We ran r2SCAN meta-GGA on YNi3B2 (P6/mmm) and found that its compression modulus is 201 GPa.

When UTeBr (Pmmn, no. 59) is calculated with r²SCAN+rVV10, the mean atomic volume is 37.7 Å3/atom.

When C10H12O8 (P-1, no. 2) is calculated with r²SCAN+rVV10 shifted to the HSE06 gap, the RI at 589 nm (vibration direction 38° from a) is 1.56, the RI at 589 nm (21° from the c axis) is 1.63 and the principal refractive index at 589 nm (42° from b) is 1.71.

We ran r2SCAN meta-GGA on MgNi2 (Fd-3m, no. 227) and found that its spontaneous magnetization is 0.18 T and its spin polarization at the Fermi level is -34 %.

When LaMgB5O10 (P21/c) is calculated with r2SCAN meta-GGA, the O 2p orbital occupancy per atom is 4.9 and the occupied O 2p band centre relative to the VBM is -2.86 eV.

We ran r²SCAN+rVV10 on Cs2HgTe2 (I4/mmm, no. 139) and found that its valence-band separation Ev1 − Ev2 is 0.00 eV.

When Sc4Cu2In5 (P2/m, no. 10) is calculated with r2SCAN meta-GGA, the shear modulus μ is 44.4 GPa, the elastic modulus is 112 GPa, the Poisson's ratio σ is 0.26, the ρ_calc is 6.41 g/cm³, the incompressibility K is 75.6 GPa and the universal anisotropic index is 0.61.

We ran r2SCAN meta-GGA on CrNi5Rh6 (Cmmm, no. 65) and found that its ρ × λ (worst axis) is 7.71 ×10⁻¹⁶ Ω m² and its current spin polarization is -13 %.

When TlAgNpS3 (Cmcm) is calculated with HSE06 hybrid DFT, the computed VBM–CBM gap is 1.84 eV.

We ran r2SCAN meta-GGA on Zr4Co3Ge (Pm, no. 6) and found that its stiffness matrix element C44 is 74.9 GPa, its stiffness matrix element C55 is 39.0 GPa, its stiffness matrix element C66 is 82.7 GPa, its stiffness matrix element C15 is 4.6 GPa, its stiffness matrix element C25 is 0.3 GPa and its stiffness matrix element C35 is 10.4 GPa.

When Sr2InO3Br (P4/nmm, no. 129) is calculated with r²SCAN+rVV10, the valence-band separation Ev1 − Ev2 is 0.00 eV.

When Ag2SiSe3 (Cmc21, no. 36) is calculated with r²SCAN+rVV10, the stiffness matrix element C11 is 46.7 GPa, the stiffness matrix element C12 is 45.6 GPa, the stiffness matrix element C13 is 32.1 GPa, the stiffness matrix element C22 is 83.8 GPa, the stiffness matrix element C23 is 48.9 GPa and the stiffness matrix element C33 is 77.9 GPa.

We ran r2SCAN meta-GGA on Sc2IrZn (P4/mmm) and found that its ⟨q_Bader⟩(Sc) is 1.56 e, its ⟨q_Bader⟩(Ir) is -1.96 e and its ⟨q_Bader⟩(Zn) is -1.16 e.

We ran r2SCAN meta-GGA on MgCoIn2 (Imm2, no. 44) and found that its largest spin magnetic moment in an atom-centered sphere is 1.17 μ_B.

When LaInSn2 (P4/mmm, no. 123) is calculated with r2SCAN meta-GGA, the In–Sn nearest-neighbor distance is 3.38 angstrom and the La–Sn nearest-neighbor distance is 3.38 angstrom.

We ran r2SCAN meta-GGA on VMoNi (P4/nmm) and found that its real part of the dielectric function at 633 nm is 1.3 and its ε″(633 nm) is 42.

When Ra2AlH7 (C2/c, no. 15) is calculated with r2SCAN meta-GGA, the ⟨q_Bader⟩(Ra) is 1.51 e, the ⟨q_Bader⟩(Al) is 2.34 e and the ⟨q_Bader⟩(H) is -0.77 e.

We ran r²SCAN shifted to the HSE06 gap on pyrochlore erbium dititanate (remark: 4f levels left out) and found that its long-wavelength refractive index is 2.18, its ion-clamped dielectric constant is 4.76, its real refractive index (589 nm) is 2.25, its Abbe's number is 25, its absorption threshold for vertical transitions at α = 1 μm⁻¹ is 4.50 eV and its computed onset energy in excess of the band gap Eg is 0.02 eV.

We ran r2SCAN meta-GGA on copper chromium diselenide (CuCrSe2) (R3m, no. 160) and found that its CBM effective mass is 2.50 m_0.

We ran r²SCAN+rVV10 shifted to the HSE06 gap on C15H12Cl2N2O3 (Cc, no. 9) and found that its long-wavelength refractive index is 1.88, its ion-clamped dielectric constant is 3.53, its real refractive index (589 nm) is 1.98, its optical anisotropy Δn in the long-wavelength limit is 0.529, its Δn(589 nm) is 0.668 and its Abbe's number is 9.5.

We ran r2SCAN meta-GGA on FePd6Bi (Fm-3m, no. 225) and found that its computed VBM–CBM gap is 0.00 eV.

We ran r2SCAN meta-GGA on K4NaMg3F12 (Im-3m) and found that its total magnetic moment per atom is 0.05 μB/atom.

We ran r2SCAN meta-GGA on La2Pd4CuGe3 (P-4m2, no. 115) and found that its compression modulus is 118 GPa.

When LiAgSe (Pmn21, no. 31) is calculated with r²SCAN shifted to the HSE06 gap, the computed onset energy in excess of the band gap Eg is 0.06 eV, the absorption threshold for vertical transitions at α = 10 μm⁻¹ is 3.22 eV, the optical absorption coefficient for vertical transitions at a wavelength of 589 nm is 2.4 per μm and the theoretical maximum power conversion efficiency of a 0.5 μm thick solar cell from direct absorption is 27.5 %.

We ran r²SCAN+rVV10 on C16H15FN4O (P-1, no. 2) and found that its N 2p orbital occupancy per atom is 3.6, its occupied N 2p band centre relative to the VBM is -4.95 eV, its F 2p orbital occupancy per atom is 5.2 and its occupied F 2p band centre relative to the VBM is -6.51 eV.

We ran r²SCAN+rVV10 on Ba2Bi2O2Te3 (C2/m, no. 12) and found that its stiffness matrix element C11 is 50.1 GPa, its stiffness matrix element C12 is 29.7 GPa, its stiffness matrix element C13 is 21.8 GPa, its stiffness matrix element C22 is 77.6 GPa, its stiffness matrix element C23 is 16.1 GPa and its stiffness matrix element C33 is 74.4 GPa.

We ran r²SCAN+SOC on indium thioiodide (InSI) (P21/c, no. 14) and found that its spin splitting ΔEVB is 0.00 meV, its spin-splitting coefficient αVB is 0.00 eV Å, its conduction-band spin splitting is 0.00 meV and its linear spin-splitting coefficient of the conduction band is 0.00 eV Å.

We ran r2SCAN meta-GGA on PdPtCuZn (F-43m, no. 216) and found that its compression modulus is 189 GPa.

We ran r²SCAN+rVV10 shifted to the HSE06 gap on CaHBr (Cmcm) and found that its absorption threshold for vertical transitions at α = 1 μm⁻¹ is 5.40 eV, its computed onset energy in excess of the band gap Eg is 0.00 eV, its absorption threshold for vertical transitions at α = 10 μm⁻¹ is 5.98 eV, its optical absorption coefficient for vertical transitions at a wavelength of 589 nm is 0.00 per μm and its theoretical maximum power conversion efficiency of a 0.5 μm thick solar cell from direct absorption is 0.0 %.

We ran r2SCAN meta-GGA on Ir2CuGe (Fm-3m, no. 225) (remark: metallic, and in good metals electrons carry most of the heat) and found that its ratio of bulk modulus to shear modulus is 3.17, its compressional wave velocity is 4.80 km s⁻¹, its S-wave velocity VS is 2.26 km s⁻¹, its mean acoustic wave velocity is 2.55 km s⁻¹, its Debye characteristic temperature is 320 K and its minimum lattice thermal conductivity is 0.92 W m-1 K-1.

We ran r2SCAN meta-GGA on GeV4Se4S4 (F-43m) and found that its total magnetic moment per atom is 0.00 μB/atom.

We ran r2SCAN meta-GGA on Y2CoIr3P4 (P-4m2, no. 115) and found that its shear modulus μ is 64.3 GPa, its elastic modulus is 173 GPa, its Poisson's ratio σ is 0.34, its ρ_calc is 9.85 g/cm³, its incompressibility K is 182 GPa and its universal anisotropic index is 0.19.